{"formula": "Ga2TeSe", "sg": "P-3m1, trigonal", "case": "two-dimensional structure, 2 monolayers", "xc": "PBE+D3(BJ)", "cleavage energy [J/m²]": 0.28}
{"formula": "SnSi4C2Ge3", "sg": "Cm", "case": "(010) surface, 5.5 Å film", "xc": "r2SCAN", "calculated band gap Eg [eV]": 0.00}